Simulation summary

Task: estimate the HSE06 ΔSCF on r²SCAN+rVV10 geometries result for a surface Hf atom (bonded to 6 O, and to F of the adsorbate; 3.2 Å below the adsorbate-free surface's top heavy atom; one of 2 alike) beside intact adsorbed HfF4 on amorphous HfO2 with 6.7 OH per nm² (coverage 0.84 per nm²) (remark: its lab check passed, but had no case like this; one small patch, and a learned potential made the glass; its calibration, in a metal, may not carry over; less sure for a transition metal in a compound).
Answer: E_B(Hf 4f7/2) (adsorbate-free surface E_vac = 0, calibrated to one experimental line) 21.00 eV

Q: What does r²SCAN ΔSCF on r²SCAN+rVV10 geometries give for a Hf atom (in C2H8HfInO3; bonded to 3 O, and to 2 O of the surface) of the adsorbed product of the step Hf-O-H* + InMe3 → Hf-O-InMe2* + CH4 (earlier: HfCl4 binds at O-H and loses Cl as HCl, then H2O replaces the grafted group's Cl with OH, releasing HCl (three times)) on α-cristobalite SiO2(101) with 4.9 single silanols per nm² (coverage 0.61 per nm²) (remark: its lab check passed, but had no case like this; its calibration, in a metal, may not carry over; the product may have lower forms; less sure for a transition metal in a compound)?
A: The E_B(Hf 4f7/2) (adsorbate-free surface E_vac = 0, calibrated to one experimental line) is 22.48 eV.

Q: What does r²SCAN ΔSCF on r²SCAN+rVV10 geometries give for a Hf atom (in C9H24HfN3; bonded to 3 N, and to Si of the surface) of the adsorbed product of the step Si-H* + Hf(NEtMe)4 → Si-Hf(NEtMe)3* + HNEtMe on Si(111):H with a single H on every topmost Si atom (coverage 0.87 per nm²) (remark: its lab check passed, but had no case like this; its calibration, in a metal, may not carry over; the product may have lower forms; less sure for a transition metal in a compound)?
A: The E_B(Hf 4f7/2) (adsorbate-free surface E_vac = 0, calibrated to one experimental line) is 20.30 eV.

Task: estimate the HSE06 ΔSCF on r²SCAN+rVV10 geometries result for a Hf atom (in HfI3; bonded to 3 I, and to 3 O of the surface) of the adsorbed product of the step O-H* + HfI4 → O-HfI3* + HI on hydroxylated α-Al2O3(0001), with 15.3 bridging OH per nm² (coverage 0.73 per nm²) (remark: its lab check passed, but had no case like this; its calibration, in a metal, may not carry over; the product may have lower forms; less sure for a transition metal in a compound).
Answer: E_B(Hf 4f7/2) (adsorbate-free surface E_vac = 0, calibrated to one experimental line) 20.88 eV